First-principles data

r²SCAN gives cubic Ba2BiGaO6 (Fm-3m, No. 225) a N_5d(EF) of Ba in states/(eV·Ba atom) of 0.003, a N_6s(EF) of Bi in states/(eV·Bi atom) of 0.001, a N_6p(EF) of Bi in states/(eV·Bi atom) of 0.00, a N_4s(EF) of Ga in states/(eV·Ga atom) of 0.001, a N_4p(EF) of Ga in states/(eV·Ga atom) of 0.00 and a N_2p(EF) of O in states/(eV·O atom) of 0.066.
r²SCAN predicts that tetragonal NdRu4B4 (I4_1/acd, No. 142) has a N_5d(EF) of Nd in states/(eV·Nd atom) of 0.47, a N_4d(EF) of Ru in states/(eV·Ru atom) of 1.26 and a N_2p(EF) of B in states/(eV·B atom) of 0.22.
r²SCAN gives tetragonal Hf3Au4 (I4/mmm, No. 139) a N_5d(EF) of Hf in states/(eV·Hf atom) of 0.51 and a N_5d(EF) of Au in states/(eV·Au atom) of 0.048.
r²SCAN gives hexagonal HfTiCSe (P6_3mc, No. 186) a N_5d(EF) of Hf in states/(eV·Hf atom) of 0.28, a N_3d(EF) of Ti in states/(eV·Ti atom) of 0.59, a N_2p(EF) of C in states/(eV·C atom) of 0.027 and a N_4p(EF) of Se in states/(eV·Se atom) of 0.029.
r²SCAN gives trigonal Hf6CO (P-31c, No. 163) a N_5d(EF) of Hf in states/(eV·Hf atom) of 0.26, a N_2p(EF) of C in states/(eV·C atom) of 0.055 and a N_2p(EF) of O in states/(eV·O atom) of 0.020.
r²SCAN gives orthorhombic Sc3CoPt2 (Cmmm, No. 65) a N_3d(EF) of Sc in states/(eV·Sc atom) of 0.39, a N_3d(EF) of Co in states/(eV·Co atom) of 0.14 and a N_5d(EF) of Pt in states/(eV·Pt atom) of 0.16.
r²SCAN predicts that tetragonal ScHfZr2O (P4/mmm, No. 123) has a N_3d(EF) of Sc in states/(eV·Sc atom) of 0.63, a N_5d(EF) of Hf in states/(eV·Hf atom) of 1.61, a N_4d(EF) of Zr in states/(eV·Zr atom) of 0.86 and a N_2p(EF) of O in states/(eV·O atom) of 0.029.
r²SCAN gives orthorhombic Zr2ZnP (Amm2, No. 38) a N_4d(EF) of Zr in states/(eV·Zr atom) of 0.95, a N_3d(EF) of Zn in states/(eV·Zn atom) of 0.033 and a N_3p(EF) of P in states/(eV·P atom) of 0.051.
r²SCAN predicts that Sr2AgIn2 (C2/m) has a N_4d(EF) of Sr in states/(eV·Sr atom) of 0.48, a N_4d(EF) of Ag in states/(eV·Ag atom) of 0.053, a N_5s(EF) of In in states/(eV·In atom) of 0.028 and a N_5p(EF) of In in states/(eV·In atom) of 0.76.
r²SCAN gives ScHf3N2 (P-3m1) a N_3d(EF) of Sc in states/(eV·Sc atom) of 0.82, a N_5d(EF) of Hf in states/(eV·Hf atom) of 1.01 and a N_2p(EF) of N in states/(eV·N atom) of 0.16.
r²SCAN predicts that tetragonal Nb4RhPt3 (P4/mmm, No. 123) has a N_4d(EF) of Nb in states/(eV·Nb atom) of 0.89, a N_4d(EF) of Rh in states/(eV·Rh atom) of 0.32 and a N_5d(EF) of Pt in states/(eV·Pt atom) of 0.27.
r²SCAN gives orthorhombic Mg2NiRhSb2 (Ibam, No. 72) a N_3d(EF) of Ni in states/(eV·Ni atom) of 0.82, a N_4d(EF) of Rh in states/(eV·Rh atom) of 1.01, a N_5s(EF) of Sb in states/(eV·Sb atom) of 0.023 and a N_5p(EF) of Sb in states/(eV·Sb atom) of 0.56.
r²SCAN gives cubic CrIrGa2 (Fm-3m, No. 225) a N_3d(EF) of Cr in states/(eV·Cr atom) of 0.76, a N_5d(EF) of Ir in states/(eV·Ir atom) of 0.45, a N_4s(EF) of Ga in states/(eV·Ga atom) of 0.063 and a N_4p(EF) of Ga in states/(eV·Ga atom) of 0.13.
r²SCAN gives orthorhombic Nb2MoSb (Ama2, No. 40) a N_4d(EF) of Nb in states/(eV·Nb atom) of 0.55, a N_4d(EF) of Mo in states/(eV·Mo atom) of 0.67, a N_5s(EF) of Sb in states/(eV·Sb atom) of 0.009 and a N_5p(EF) of Sb in states/(eV·Sb atom) of 0.083.
r²SCAN gives orthorhombic ScHf2Cu4Si4 (Immm, No. 71) a N_3d(EF) of Sc in states/(eV·Sc atom) of 0.72, a N_5d(EF) of Hf in states/(eV·Hf atom) of 0.72, a N_3d(EF) of Cu in states/(eV·Cu atom) of 0.081 and a N_3p(EF) of Si in states/(eV·Si atom) of 0.14.
r²SCAN gives orthorhombic BaMnAl4 (Pmma, No. 51) a N_5d(EF) of Ba in states/(eV·Ba atom) of 0.28, a N_3d(EF) of Mn in states/(eV·Mn atom) of 0.54 and a N_3p(EF) of Al in states/(eV·Al atom) of 0.17.